PBEsol run on Cd4SSe2Te [I-42m] finished: C13 = 45.66 GPa, C33 = 63.03 GPa, C44 = 22.67 GPa, isotropic Poisson ratio (VRH) = 0.364, longitudinal wave speed c_L in a polycrystal = 3.603 km s⁻¹, S-wave velocity of the polycrystalline material = 1.668 km s⁻¹